## MnIr₃ [I4/mmm], neutral N at an interstitial site (Nᵢ), 32-atom supercell, Ir-rich conditions
r²SCAN+rVV10 results
remark: doubtful: it includes the strain energy of another functional's geometry
energy of formation: 2.4 eV

## RbCl₂ [I4/mmm], Se at the Cl position (SeCl) (6-fold site), substitution level 1/20
DD-r²SCANH results
remark: doubtful
theoretical largest E_g near the Fermi energy: 2.744 eV